Computed values

silver palladium oxide Ag2PdO2 in Immm, #71, +2% biaxial strain parallel to (010), zero out-of-plane strain; DFT-HSE06; calculated smallest direct gap: 2.237 eV
scandium titanium arsenide ScTi2As in Cmcm, #63; r2SCAN+SOC; magnetic moment: 0.39 μB/atom